Calculated properties

1. MnCuCdAl(110) surface [P4mm], film 6.0 angstroms in thickness: MACE-MPA-0 (machine-learned potential) E_surf 1.15 J/m2